Calculated properties

We ran DFT-LDA on the (11-20) surface of CoPt3Cu3 (space group R3m) (4.0 Å film) and found that its net magnetic moment μ is 0.37 μB/atom.

When Ir3 V1 (space group P6_3/mmc) is calculated with r2SCAN meta-GGA, the calculated energy gap is 0.00 eV.

When Cs1 F1 I1 (space group I4/mmm) is calculated with HSE12, the calculated energy gap is 3.37 eV.

When a (110)-oriented slab of As1 B1 (about 12 Å thick) is calculated with GGA-PBEsol (remark: doubtful: the gap is so narrow that the bands may be crossed or inverted), the calculated minimum vertical band gap is 1.149 eV.

We ran vdW-DF-cx on the Bi_Si defect in β-K2SO4-type Ba2SiO4 (1 in 4) and found that its net magnetic moment of the simulation cell (spin only) is 1 Bohr magnetons and its highest spin magnetic moment among all atomic sites is 0.291 Bohr magnetons.

We ran GGA-PBEsol on Y3PdAl3Si2 (space group P-62m) and found that its softest optical mode frequency at q = 0 (negative if unstable) is 120.1 cm-1.

When C4 N4 Nb5 Ta3 (space group Cm) is calculated with r2SCAN meta-GGA, the density of states within about 0.4 eV of the Fermi energy is 0.376 states/eV per atom.

We ran PBEsol+D3 on the (11-20) Au1 Cs1 F6 surface (space group R-3m) (8.1 Å film) and found that its calculated minimum vertical band gap is 1.967 eV.

When the (010) O7 Ti2 V2 surface (space group P-1) (5.0 Å film) is calculated with HSE06 hybrid DFT, the CBM depth below vacuum is 3.47 eV.

We ran DFT-LDA on the (100) Ni4 Pd1 surface (space group C2/m) (7.2 Å film) and found that its E_vac − EF is 4.89 eV.

When the (11-20) surface of BaGdO2 (space group R-3m) (5.3 Å film) is calculated with PBEsol+SOC, the surface energy per unit area is 1.16 J/m^2.

When the (100) surface of KAg2PSe4 (space group I-42m) (6.8 Å film) is calculated with MS0 (remark: doubtful: it includes the strain energy of another functional's geometry), the surface energy per unit area is 0.13 J/m^2.